First-principles data

Calculations on LiNbO3-type zinc metastannate with DFT-r2SCAN yield a rms displacement along one axis at 298 K (Zn) of 0.082 Å, a rms displacement along one axis at 298 K (Sn) of 0.056 Å and a rms displacement along one axis at 298 K (O) of 0.076 Å.